Simulation summary

* ionization equilibrium [Pb(H3SiO4)(H2O)3]⁺ ⇌ H⁺ + [Pb(H3SiO4)(OH)(H2O)2] in aqueous media, ligand, in any protonation state: silicate: PBE0-D3(BJ)/SMD//B3LYP-D4 with 12 explicit outer waters (remark: the same calculation in ωB97M-V/SMD missed its lab check; the method's mean absolute error on like measurements is 2.2 log units) acid ionization constant (pK_a) at 25 °C 6.3
* the reaction Ir(CH2CHCHCH2)(Cp)* → Ir(Cp)* + CH2CHCHCH2* on Ir(111) precovered with 5.6 NH per nm², 1.61 nm² cell: harmonic transition-state theory on rev-vdW-DF2 (remark: this method missed its lab check on clean surfaces' barriers; the layer rearranges into a lower form than its reference; the layer has a lower arrangement that the search missed; counts from the reactant's rearranged layer; the top may be too high, as its layer is in a higher form than the reactant's; the search may have missed a lower arrangement of the layer; DFT didn't follow the whole path; may be too fast, as any rise to the separated fragments isn't counted) log10(k_1/s⁻¹), forward step, T = 200 °C -10.6, log10(k_1/s⁻¹), forward step, T = 300 °C -6.3, log10(k_1/s⁻¹), forward step, T = 400 °C -3.3
* hydroxylated α-cristobalite SiO2(101) (single silanols, 4.9 OH/nm²), band of the Si-O stretch of OH bonded to In and Si (one mode per cell) at the reacting site after the step O-SiMe3* + InMe3 → O-InMe2* + SiMe4 (earlier: SiMe3(NMe2) binds at O-H and loses NMe2 as HNMe2), 1.6 nm² cell: GGA-PBEsol (remark: not checked against measurements; another conformer than in r2SCAN+rVV10; the product may have lower forms) per-cell infrared absorption intensity for light polarized normal to the surface 56 km/mol
* one O atom on free-standing monolayer h-BN with a single B vacancy whose 3 rim atoms are replaced by O, at the transition state for passing through: r2SCAN+rVV10 (remark: bonds of the sheet break open; changing places with one of the sheet's atoms may be far easier) harmonic wavenumber ν̃ of the highest-frequency guest mode (rigid membrane) 1116 cm-1, frozen-sheet ν̃_harm of the 2nd highest guest mode 592 cm-1, 3rd largest harmonic wavenumber from the guest-only partial Hessian (sheet fixed) 109 cm-1
* SiC (P63mc), P on C's site at the threading edge (a-type) dislocation, 4H polytype, Burgers vector 1/3⟨11-20⟩, line along [0001], glide plane (1-100), lowest core structure found, one defect per 10.1 Å of line: r2SCAN meta-GGA d_NN(P), bulk, q = +1 2.15 Å, Löwdin partial charge of P in the bulk for the +1 charge state -0.11 e
* CH3CH2CH2N(CH3)CH3 on Al-terminated Ni2Al3(10-11): rev-vdW-DF2 (remark: this method missed its lab check on binding energies) ΔG_ads (harmonic approximation, 200 °C, 10 Pa) 0.24 eV, ΔG_ads (harmonic approximation, 300 °C, 10 Pa) 0.51 eV, ΔG_ads (harmonic approximation, 400 °C, 10 Pa) 0.77 eV
* HfZrO4 (Pc), Cr on Hf's site, polar orthorhombic phase, Hf and Zr in alternate (001) planes, charge -2, spin 2, about C1 symmetry, nucleus: Zr with 7 O at 2.05 to 2.24 Å, 3.39 Å from the atom with the most spin: PBEsol on HSE06 geometries (remark: hardly checked against measurements for such a metal; the isotropic part lacks core polarization) axial hyperfine parameter b of ⁹¹Zr (defined by A∥ = a + 2b) -0.15 MHz
* aqueous-phase hydrolysis by H2O of the Si–O bond of the SiO_xN_y model cluster Si(OH)3-OSi(NH2)3, 3 further explicit waters, in pure water, associative path: LC-ωPBE-D3(BJ)/SMD//B3LYP-D4 (remark: this method missed its lab check; the change with temperature is unreliable) log10 of the Eyring rate constant per bond (s⁻¹) in pure water at 80 °C 0.6, log10 of the Eyring rate constant per bond (s⁻¹) in pure water at 160 °C 0.9
* non-crystalline In–Ga–Zn oxide with [In]:[Ga]:[Zn] = 2:1:1, O atom (neighbours Ga at 1.82 Å (which has 4 O), Zn at 2.08 Å (4 O), Zn at 2.09 Å (4 O), In at 2.26 Å (4 O); 2.1 Å from the defect) at an O vacancy (charge 0; the missing O was bonded to 1 In and 2 Ga; nearest metals In at 1.6 Å, Ga at 1.7 Å, Ga at 2.2 Å, Zn at 3.4 Å and Zn at 3.5 Å): r2SCAN ΔSCF (remark: not checked against measurements; a learned potential made the glass) ΔBE(O 1s) relative to the O mean in the defect-free film 0.29 eV
* gas-phase reaction of CuCl with GeH3 to give atomic copper and GeH3Cl: transition-state theory with Eckart tunneling on r2SCAN-D4//ωB97X-D3(BJ) (remark: not checked against measurements; overstated, as the saddle lies below the reactants) common logarithm of the high-pressure limiting rate coefficient in cm³ molecule⁻¹ s⁻¹ at 100 °C -9.5, common logarithm of the high-pressure limiting rate coefficient in cm³ molecule⁻¹ s⁻¹ at 200 °C -9.4, common logarithm of the high-pressure limiting rate coefficient in cm³ molecule⁻¹ s⁻¹ at 300 °C -9.4, common logarithm of the high-pressure limiting rate coefficient in cm³ molecule⁻¹ s⁻¹ at 400 °C -9.4
* Nb (niobium), V_{Nb}-mediated Mg_{Nb} diffusion, path: the lowest for long-range travel: r2SCAN meta-GGA (remark: a rival form or path lies close; the same calculation in PBEsol missed its lab check) migration volume (positive if pressure raises the barrier) -0.5 Å3, dE_m/dε for in-plane biaxial strain, (110) plane (ε > 0 in tension, min. over orientations) -83 meV/%, strain derivative of the migration barrier for biaxial strain in the (110) plane (tensile positive), maximum over orientations 64 meV/%, smallest signed change in migration barrier per unit tensile strain over all orientations, uniaxial stress along [100] -21 meV/%, maximum strain derivative of the migration barrier over orientations, uniaxial stress along [100] (tensile strain positive) 13 meV/%
* uncovered (111) face of aluminum, Cl atom (in Cl3W; bonded to W, and to Al of the surface; one of 3 alike) of the adsorbed product of the step WCl4* → WCl3* + Cl* (earlier: WCl5 dissociates at its bond to Cl), coverage 0.91 per nm²: r2SCAN+rVV10 (remark: the product may have lower forms) d_Cl-W 2.61 Å, distance from adsorbate Cl to the bonded surface Al atom 2.23 Å, height above the topmost non-hydrogen atom of the adsorbate-free surface 3.3 Å
* wurtzite-type ZnO with manganese substituted on 4.17% of the cation sites, stress-free, one quasi-random Zn46Mn2O48 cell, single domain: HSE06 hybrid DFT (remark: not checked against measurements) stiffness coefficient C11 210 GPa, stiffness coefficient C12 120 GPa, stiffness coefficient C13 105 GPa, stiffness coefficient C33 216 GPa, stiffness coefficient C44 42 GPa
* amorphous In-Ga-Zn oxide (In:Ga:Zn = 10:1:1), O atom (bonded to 2 In and 1 Zn; 3.95 Å from the defect) at an O vacancy (charge 0; the missing O was bonded to 4 In; nearest metals In at 1.8 Å, In at 2.0 Å, In at 2.4 Å, In at 2.7 Å and In at 3.9 Å): r2SCAN meta-GGA (remark: such values missed their lab check; a learned potential made the glass) nuclear quadrupole coupling constant C_Q of ¹⁷O 2.90 MHz, EFG asymmetry parameter η 0.33
* vapor-phase protolysis Ir(cod)Cp + N2H4 -> Ir(NH2NH)(cod) + CpH, cod: 1,5-cyclooctadiene: transition-state theory with Eckart tunneling on PBE0-D3(BJ)//ωB97X-D3(BJ) (remark: the same calculation in ωB97M-V missed its lab check on rates) common logarithm of the high-pressure limiting rate coefficient in cm³ molecule⁻¹ s⁻¹ at 100 °C -31.9, common logarithm of the high-pressure limiting rate coefficient in cm³ molecule⁻¹ s⁻¹ at 200 °C -28.3, common logarithm of the high-pressure limiting rate coefficient in cm³ molecule⁻¹ s⁻¹ at 300 °C -25.9, common logarithm of the high-pressure limiting rate coefficient in cm³ molecule⁻¹ s⁻¹ at 400 °C -24.2
* Ga2O3 (amorphous), Ga atom (bonded to 4 O; 3.37 Å from the defect) at an O vacancy with one H 2.3 Å away (charge -1; as H on metal; the missing O was bonded to 3 Ga; the metals nearest to the vacant site are Ga at 1.0 Å, Ga at 1.7 Å, Ga at 3.0 Å, Ga at 3.5 Å and Ga at 3.6 Å): HSE06 on r2SCAN geometries (remark: such values missed their lab check; a learned potential made the glass; metals trap two of the electrons; includes a lasting rearrangement of the glass; the sign means little, as η is near 1) nuclear quadrupole coupling constant C_Q of ⁷¹Ga -18.5 MHz
* HfO2(-111) (monoclinic, hydroxylated, 2.3 terminal OH + 2.3 bridging OH + 2.3 H2O per nm²), O atom (bonded to C; accepting an H bond from O; one of 5 alike) of intact adsorbed Mo(CO)6, coverage 0.76 per nm²: HSE06 ΔSCF on r2SCAN+rVV10 geometries (remark: not checked against measurements) ΔE_B(O 1s) vs. O bonded to C in gas-phase molybdenum hexacarbonyl -0.45 eV
* amorphous Ga-Zn oxide (Ga:Zn = 1:5), O atom (bonded to 4 Zn; 3.15 Å from the defect) at an O vacancy (charge 0; the missing O was bonded to 1 Ga and 2 Zn; nearest metals Ga at 1.5 Å, Zn at 1.5 Å, Zn at 2.2 Å, Zn at 3.2 Å and Zn at 3.6 Å): LAK on r2SCAN geometries (remark: such values missed their lab check; a learned potential made the glass) nuclear quadrupole coupling constant C_Q of ¹⁷O 2.64 MHz
* gas-phase dissociative ionization e⁻ + Zr(NMe2)3(SMe) → Zr(NMe2)3 + SMe⁺ (rearranged) + 2 e⁻: r2SCAN-D4//ωB97X-D3(BJ) (remark: not checked against measurements) 0 K thermochemical threshold energy 11.70 eV
* reaction RuCl4* + Si* → RuCl3* + SiCl* on Ru/Si-terminated CsCl-type RuSi(110) precovered with 14.4 Si per nm², 0.97 nm² cell: optB88-vdW//rev-vdW-DF2 (remark: the same calculation in rev-vdW-DF2 missed its lab check on clean surfaces' barriers; the surface itself rearranges; an adsorbed state may be short-lived; only an estimate, as no saddle converged) transition-state energy relative to the separately adsorbed reactants 3.03 eV
* non-crystalline In–Ga–Zn oxide with [In]:[Ga]:[Zn] = 2:1:2, O atom (neighbours Ga at 1.85 Å (which has 5 O), Zn at 1.97 Å (4 O), In at 2.20 Å (6 O), In at 2.58 Å (6 O)), defect-free, quenched sample 6: HSE06 ΔSCF on r2SCAN geometries (remark: not checked against measurements; a learned potential made the glass) ΔBE(O 1s) relative to the O mean in the defect-free film -0.45 eV
* O vacancy with added F near the Al2O3/In0.5Ga0.5As(110) interface, 0.3 Å into the amorphous Al2O3 from interface 1, the upper (110) face of In0.5Ga0.5As against Al2O3: TASK (remark: one site in one model; shallow levels aren't counted) equilibrium defect charge state across the full band gap of In0.5Ga0.5As 1 e
* W interstitial in hydrogenated amorphous silicon carbonitride (a-SiCN:H, 39 at.% H), charge +3, mean over cells' lowest sites: r2SCAN meta-GGA (remark: this method missed its lab check; the glass is a bond-switching model) separation of the tungsten atom from its closest neighbor 1.75 Å
* a-InGaZnO4 terminated by OH at an areal density of 6.9 nm⁻², band of the symmetric C-H stretch of CH3 bonded to Si (2 modes per cell) at the reacting site before the step O-H* + O-SiMe2(NMe2)* → (O)2SiMe2* + HNMe2 (earlier: SiMe2(NMe2)2 binds at O-H and loses NMe2 as HNMe2), 1.2 nm² cell: GGA-PBEsol (remark: such values missed their lab check in r2SCAN+rVV10; one small patch, and a learned potential made the glass) harmonic band position averaged over modes with intensities as weights 2933 cm-1